Simulation summary

| crystal | symmetry | method | result |
|---|---|---|---|
| MoFe₆Al₅ | Immm | DFT (r2SCAN) | elastic stiffness constant C44 105 GPa; elastic stiffness constant C55 23.2 GPa; elastic stiffness constant C66 105 GPa |
| Zr₂Al₃Si₂ | C2/m | DFT (r2SCAN) | elastic stiffness constant C46 -5.5 GPa |